crystal  space group  case  method  result
ZnMg2O3  #62  ion: Mn2+, site: Mg  r2SCAN+U, scaled to measurement  Mn²⁺ emission energy (r2SCAN+U) 1.73 eV
WZnN2  #186  -  r2SCAN  ρ 10.91 g/cm^3; energy relative to competing phases 12 meV/atom; cohesive energy of the solid 5.19 eV/atom